compound, space group, case, method, remark, result
β-Si3N4, P63/m, "Sb substituting for Si, 1 in 12", TPSS, "doubtful: the moment doesn't fit the electron count, so bands are partly filled on this k-mesh", total spin magnetic moment of the cell 0.500 μB; largest local magnetic moment (spin contribution) 0.106 μB
InGaZnO4, "R3m, no. 160", "H_{Ga} center, substituted fraction x = 1/4", GGA-PBEsol, -, total spin magnetic moment of the cell 2 μB; largest local magnetic moment (spin contribution) 0.178 μB
CuAs7PS7Br, "P2_1/c, no. 14", "Se_{Br} center, substituted fraction x = 1/4", r2SCAN+D4, -, total spin magnetic moment of the cell 1 μB; largest local magnetic moment (spin contribution) 0.154 μB
RuAgCuO4, "Imma, no. 74", "neutral Ag_{Ru} center, simulation box of 28 atoms", HSE, doubtful, total spin magnetic moment of the cell 3 μB; largest local magnetic moment (spin contribution) 2.029 μB
hexagonal Ga2S3, P61, "Ti substituting for Ga (site 1 of 2), 1 in 12", GGA-PBEsol, -, total spin magnetic moment of the cell 1 μB; largest local magnetic moment (spin contribution) 0.675 μB
ScGaAlN3, "P6_3mc, no. 186", "C_{N} center (next to 3 Al and 1 Sc), substituted fraction x = 1/18", r²SCAN, -, total spin magnetic moment of the cell 1 μB; largest local magnetic moment (spin contribution) 0.522 μB
Cd2Hg3ZnSe6, "P3m1, no. 156", "neutral V_{Hg} center (site 2 of 3), simulation box of 36 atoms", AM05, "doubtful: the moment doesn't fit the electron count, so bands are partly filled on this k-mesh", total spin magnetic moment of the cell 0.599 μB; largest local magnetic moment (spin contribution) 0.109 μB
Pb3Zn3V2TeO14, P321, "Bi substituting for Pb, 1 in 6", r²SCAN, -, total spin magnetic moment of the cell 1 μB; largest local magnetic moment (spin contribution) 0.360 μB
tetragonal LaVO4, I41/amd, "Ca substituting for La, 1 in 6", mBEEF, -, total spin magnetic moment of the cell 1 μB; largest local magnetic moment (spin contribution) 0.065 μB
Cd2Zn3S2Se3, "Cm, no. 8", "neutral V_{Zn} center (next to 3 S and 1 Se), simulation box of 30 atoms", OFR2, "doubtful: the moment doesn't fit the electron count, so bands are partly filled on this k-mesh", total spin magnetic moment of the cell 0.861 μB; largest local magnetic moment (spin contribution) 0.118 μB
YAlGeO5, Pbam, "Si substituting for Al, 1 in 4", r2SCAN-L, -, total spin magnetic moment of the cell 0.944 μB; largest local magnetic moment (spin contribution) 0.144 μB
ordered In0.75Al0.25As, "Cm, no. 8", "Fe_{Al} center (site 2 of 2), substituted fraction x = 1/6", r2SCAN+rVV10, -, total spin magnetic moment of the cell 5 μB; largest local magnetic moment (spin contribution) 3.653 μB
2H-BaNiO3, "P6_3/mmc, no. 194", "Eu_{Ba} center, substituted fraction x = 1/6", r²SCAN, -, total spin magnetic moment of the cell 7 μB; largest local magnetic moment (spin contribution) 6.549 μB
CsCuC2, "P4_2/mmc, no. 131", "N_{C} center, substituted fraction x = 1/16", HSE, doubtful, total spin magnetic moment of the cell 0.250 μB; largest local magnetic moment (spin contribution) 0.022 μB
K2LiBO3, "C2, no. 5", "Be_{B} center, substituted fraction x = 1/4", r2SCAN+D3(BJ)-ATM, -, total spin magnetic moment of the cell 1 μB; largest local magnetic moment (spin contribution) 0.459 μB
Ba2NiTe4O10Cl2, "P-1, no. 2", "As_{O} center (site 5 of 5), substituted fraction x = 1/20", r2SCAN+rVV10, -, total spin magnetic moment of the cell 3 μB; largest local magnetic moment (spin contribution) 1.639 μB
YTiSi2O7, "C2, no. 5", "neutral V_{O} center (site 4 of 4), simulation box of 33 atoms", HLE17, -, total spin magnetic moment of the cell 3 μB; largest local magnetic moment (spin contribution) 0.973 μB
Ni2GeO4, Fd-3m, "Se substituting for Ni, 1 in 8", r2SCAN+rVV10, -, total spin magnetic moment of the cell 14 μB; largest local magnetic moment (spin contribution) 1.687 μB
Cu6MnWSe8, "P-4m2, no. 115", "neutral Se_{i} center, simulation box of 32 atoms", r²SCAN, -, total spin magnetic moment of the cell 6 μB; largest local magnetic moment (spin contribution) 3.856 μB
chalcopyrite AgAlS2, -, "Te_{Al} center, substituted fraction x = 1/10", GGA-PBEsol, -, total spin magnetic moment of the cell 1 μB; largest local magnetic moment (spin contribution) 0.248 μB
rhombohedral LaGaO3, "R-3c, no. 167", "Cd_{La} center, substituted fraction x = 1/8", HSE, doubtful, total spin magnetic moment of the cell 1 μB
orthorhombic perovskite SrHfO3, "Pnma, no. 62", "Bi_{Hf} center, substituted fraction x = 1/8", r2SCAN+D3(BJ), "doubtful: the moment doesn't fit the electron count, so bands are partly filled on this k-mesh", total spin magnetic moment of the cell 0.778 μB; largest local magnetic moment (spin contribution) 0.138 μB
Rb5AgSb2, "R-3m, no. 166", "neutral V_{Sb} center, simulation box of 32 atoms", GGA-PBEsol, "doubtful: the moment doesn't fit the electron count, so bands are partly filled on this k-mesh", total spin magnetic moment of the cell 0.743 μB; largest local magnetic moment (spin contribution) 0.008 μB
Pd6NiCu, "C2/m, no. 12", "neutral V_{Pd} center (next to 3 Cu, 1 Ni and 8 Pd), simulation box of 32 atoms", BEEF-vdW, doubtful, total spin magnetic moment of the cell 8.714 μB